First-principles data

At the a collision-limit estimate on CCSD(T)//PBE0-D3(BJ) level, the gas-phase reaction GeMe → Ge + Me (remark: not checked against measurements) shows a log10 of the upper-bound first-order rate constant (s⁻¹) in the high-pressure limit at 200 °C of -11.4, a log10 of the upper-bound first-order rate constant (s⁻¹) in the high-pressure limit at 300 °C of -6.7 and a log10 of the upper-bound first-order rate constant (s⁻¹) in the high-pressure limit at 400 °C of -3.3. According to r2SCAN with semicore states, an In atom (bonded to 6 O at 2.07 to 2.42 Å) in a-InZnO (In:Zn = 5:1) (quenched, defect-free, sample ID 1) (remark: such values missed their lab check, which had only other elements; a learned potential made the glass) has a nuclear quadrupole interaction constant C_Q(¹¹⁵In) of 212 MHz.